First-principles data

bare Pt(111) surface, C atom (in C5MoO5; bonded to O and Mo, and to Pt of the surface; one of 3 alike) of the adsorbed product of the step Mo(CO)6 → Mo(CO)5* + CO*, adsorbed at a surface density of 0.94 × 10¹⁴ per cm² by r²SCAN+rVV10 (remark: the program warned about the relaxation's electronic state; the product may have lower forms) → bond length d(C-O) 1.16 Å, bond length d(C-Mo) 2.14 Å, bond length between adsorbate C and surface Pt 2.13 Å, height along the surface normal, measured from the adsorbate-free slab's topmost heavy atom 2.4 Å
silylated SiO2 (α-cristobalite, (101) face) with 2.4 –OSi(CH₃)₃ and 2.4 residual OH per nm², O atom (in CH2O2; bonded to C, and to Si of the surface; accepting an H bond from O) of reacted HCOOH (turned into C2H5O2 (with CH3 from the slab, on Si)), adsorbed at a surface density of 0.61 × 10¹⁴ per cm² by r²SCAN ΔSCF on r²SCAN+rVV10 geometries (remark: not checked against measurements; one of several forms of this termination; other products may be lower) → O 1s binding energy shift relative to O bonded to C in gas-phase HCOOH -1.87 eV, O 1s BE shift, initial-state part (reference: O bonded to C in gas-phase HCOOH) -0.20 eV, O 1s final-state shift (screening part only) vs. C-bonded O in HCOOH(g) -1.67 eV
an isolated pair of neutral Al and Xe atoms, lowest electronic state found, classical scattering by the repulsive part of the potential, by centre-of-mass energy by scalar-relativistic r²SCAN (remark: not checked against measurements) → elastic momentum-transfer cross section Q_m at 100 eV 4.49 Å², elastic momentum-transfer cross section Q_m at 300 eV 2.49 Å², elastic momentum-transfer cross section Q_m at 1000 eV 1.24 Å², elastic momentum-transfer cross section Q_m at 3000 eV 0.582 Å²
Si-doped m-Hf0.5Zr0.5O2 (P21/c), 6.25 cat% Si, epitaxially strained to the (001) plane of the polar phase at +3% biaxial strain, in its own lowest-energy orientation, single Hf15Zr15Si2O64 SQS by r²SCAN+rVV10 → effective coordination number around O 3.0, mean bond length of oxygen atoms 2.079 Å
beta-silicon nitride, platinum interstitial (Pt_i) by r²SCAN (remark: this charge state isn't settled) → nearest-neighbour distance d_NN of Pt (neighbour: N), charge +2 2.42 Å
gas-phase reaction Hf(CH3)2Cp2 + B(OH)(OSiH3)2 → Hf(OB(OSiH3)2)(CH3)2Cp + CpH, second reactant: a molecular model of boron's hydroxyl; surface modeled: silica by PW6B95-D3(BJ)//ωB97X-D3(BJ) (remark: not checked against measurements) → 298 K reaction enthalpy 13.7 kJ mol⁻¹
Mg-doped wurtzite ZnO with Mg on 33.3% of cation sites, single-domain (0001) epitaxial film, +3% biaxial strain, alloy modeled by one Zn32Mg16O48 SQS by GGA-PBEsol (remark: not checked against measurements) → elastic tensor component C11 187 GPa, elastic tensor component C12 102 GPa, elastic tensor component C13 98 GPa, elastic tensor component C33 118 GPa, elastic tensor component C44 49 GPa
an O vacancy with 2 N in place of 2 O beside it near the interface of amorphous HfO2 on amorphous InGa3Zn2O8, 0.7 Å into the amorphous InGa3Zn2O8 from interface 1 by HSE (remark: one site in one model; a nearby site is lower; a lower state of another sort isn't counted; a lower structure may be missing; the defect moves or rebonds away from this site; includes a wider rearrangement of the stack; not checked against measurements) → passivation reaction energy (exothermic negative), chemical potentials from N2 and O2 molecules, Fermi level at midgap of amorphous InGa3Zn2O8 5.95 eV
polar Pca2₁ ZrO2 containing Bi on 6.25% of cation sites together with compensating O-site vacancies on 1.56% of O sites, at zero stress, single quasirandom Zr30Bi2O63 supercell without domain walls, tensor axes: 1 long axis, 3 along P (P = 0 in fluorite) by HSE (remark: not checked against measurements) → piezoelectric coefficient e33 -1.31 C m⁻², piezoelectric coefficient e31 -2.15 C m⁻², piezoelectric coefficient e32 -1.83 C m⁻², piezoelectric coefficient e15 -0.40 C m⁻², piezoelectric coefficient e24 0.58 C m⁻²
gas-phase insertion reaction of SiF2 with WOCl4 giving WO(SiClF2)Cl3 by collision theory for hard spheres 5 Å across (remark: not checked against measurements; no saddle was found, and the real rate may be far lower; may be far slower at low pressure) → log10 k_∞ at 100 °C (upper limit, k_∞ in cm³ molecule⁻¹ s⁻¹) -9.5, log10 k_∞ at 200 °C (upper limit, k_∞ in cm³ molecule⁻¹ s⁻¹) -9.5, log10 k_∞ at 300 °C (upper limit, k_∞ in cm³ molecule⁻¹ s⁻¹) -9.4, log10 k_∞ at 400 °C (upper limit, k_∞ in cm³ molecule⁻¹ s⁻¹) -9.4
amorphous MoO3 slab with a surface OH density of 4.1 per nm², modeling the native oxide on molybdenum, reaction HfCpCl3 → Hf(C5H5)Cl2* + Cl* (HfCpCl3 = trichloro(cyclopentadienyl)hafnium), 1.46 nm² surface unit cell by optB88-vdW//r²SCAN+rVV10 (remark: not checked against measurements; one patch of a glass that a learned potential made) → ΔE, separated reactants → adsorbed products -1.11 eV
peroxide O-O bond arising from self-trapping of holes (net charge +2) in amorphous In-Ga-Zn-O with [In]:[Ga]:[Zn] = 1:3:2, on atoms no more than a few Å from an O site at the VB top that originally had Zn–O bonds of 1.89 and 1.98 Å and one In–O bond of 2.04 Å by HSE (remark: a learned potential made the glass; not checked against measurements, and a related check on crystals missed; one site in one model) → (2+/0) level's depth below the conduction band minimum 1.83 eV, (2+/0) level relative to the valence band maximum 0.90 eV
cubic CaF2 (calcium fluoride) [Fm-3m, #225], fluorine–hydrogen defect pair (F_i–H_i), in the q = 0 charge state by r²SCAN → avg. Bader charge (3 Ca sites, 2.9 Å from defect center) 1.70 e
hydrolytic cleavage of Si(CH3)2(OH)-OSi(OH)3 (model cluster for low-k SiOCH) at its Si–O bond with the aid of H3PO4 in aqueous medium, plus 3 explicit H2O, etchant conc. 1 M, proceeding associatively by PBE0-D3(BJ)/SMD//B3LYP-D4 (remark: this method missed its lab check) → Gibbs free energy barrier at 25 °C (largest rise from the reactants or any preceding minimum) 103.4 kJ mol⁻¹, log10 k (Eyring, per bond, k in s⁻¹, 25 °C, 1 M etchant) -5.3
amorphous InGaZnO4, O atom (bonded to 1 In, 1 Ga and 1 Zn; 2.71 Å from the defect) at an O vacancy holding one H (charge -1; as H on metal; the missing O was bonded to 2 Ga and 1 Zn; nearest metals Ga at 1.6 Å, Zn at 1.6 Å, Ga at 1.9 Å, Zn at 3.6 Å and Ga at 3.8 Å) by HSE06 on r²SCAN geometries (remark: such values missed their lab check; a learned potential made the glass; metals trap two of the electrons, and in HSE06 such forms are almost never as stable as charge +1; includes a lasting rearrangement of the glass) → nuclear quadrupole coupling constant C_Q of ¹⁷O 3.35 MHz
tetragonal YRu2Ge2 [I4/mmm, #139], r2SCAN-relaxed structure by r²SCAN + Boltzmann transport with a constant mean free path (remark: this method missed its lab check) → apparent charge-carrier density from the modulus of the mean Hall constant at 295 K 3.16 ×10²² cm⁻³, 295 K Hall mobility per nm of MFP 1.30 cm2/V·s
Si(CH3)(N(C(CH3)(NCH(CH3)2))(CH(CH3)2)) adsorbed on Co(0001) by rev-vdW-DF2 → shortest adsorbate-to-substrate Si–Co bond distance 2.22 Å, shortest adsorbate-to-substrate N–Co bond distance 2.03 Å, C–Si bond length in the adsorbate 1.89 Å, Si–N bond length in the adsorbate 1.90 Å, longest N-C bond length in the adsorbate 1.51 Å, longest C-C bond length in the adsorbate 1.53 Å
amorphous Ga2O3, O atom (bonded to 3 Ga; 2.53 Å from the defect) at an O vacancy holding one H (charge +1; as H on metal; the missing O was bonded to 3 Ga; nearest metals Ga at 1.8 Å, Ga at 1.9 Å, Ga at 2.4 Å, Ga at 3.3 Å and Ga at 3.6 Å) by r²SCAN (remark: not checked against measurements; a learned potential made the glass; without the cell's charged background, about 0.2 eV higher per unit of positive charge; with the core hole its sign may differ) → initial-state oxygen 1s core-electron binding energy minus its mean value in the film without defects 0.13 eV, O 1s binding energy shift without final-state effects, relative to the same atom in the absence of the defect 0.15 eV
4H-SiC [P63mc], B on C's site, on the quasi-cubic site of C, net spin 2 μB at charge +1 and 1 μB at charge 0 by DD-r²SCAN → (+/0) level relative to the valence band maximum 0.23 eV, (+/0) level's depth below the conduction band minimum 3.27 eV
cubic Cu (copper) [Fm-3m, #225], [011] step on the (100) surface, unreconstructed monolayer-high step modeled by a (7 -1 1) vicinal slab with 8.8 Å terraces, at the Cu site having 10 neighbors within a radius of 3.03 Å by GGA-PBEsol → outward displacement from the bulk position normal to the vicinal surface 0.06 Å, average bond length change relative to bulk -0.1 %, occupied d-band center relative to the Fermi level -2.67 eV
cubic indium sesquioxide, yttrium dopant on an indium site (YIn), indium site of C2 point symmetry, uncharged, [defect] = 1 × 10²⁶ m⁻³ by PBEsol (partly with r²SCAN force constants) + T-matrix and Boltzmann transport (remark: the same calculation in r2SCAN missed its lab check) → lattice contribution to the thermal conductivity at 200 K 21.7 W m⁻¹ K⁻¹, lattice contribution to the thermal conductivity at 400 K 9.12 W m⁻¹ K⁻¹, lattice contribution to the thermal conductivity at 600 K 6.04 W m⁻¹ K⁻¹
gaseous RhCp(CNMe), name: (cyclopentadienyl)(methyl isocyanide)rhodium by r²SCAN-D4//ωB97X-D3(BJ) (remark: not checked against measurements) → vertical detachment energy of the anion 1.64 eV
gaseous W(CO)(N2), name: carbonyl(dinitrogen)tungsten by PBE0-D3(BJ)//ωB97X-D3(BJ) (remark: the singlet is spin-contaminated, so the true gap may differ much; a ground state's spin is unsure) → electronic energy of the S = 0 state relative to the S = 2 state 0.47 eV
cubic Pt3O4 (platinum(II,IV) oxide) [Pm-3n, #223] by RPBE//rev-vdW-DF2 (remark: not checked against measurements; open d shells are described poorly without a U) → formation energy from the elements -0.3 eV/atom [experimental value: Pt3O4 (phase not stated): formation enthalpy = -39 kcal/mol (298 K)]